DFT results

At the DFT-r2SCAN level, a neutral Ni-on-Co antisite defect in trigonal W2NiCoP4 [P-3m1, #164] (supercell size: 32 atoms, reference: pure elements) shows a defect formation energy of 0.02 eV.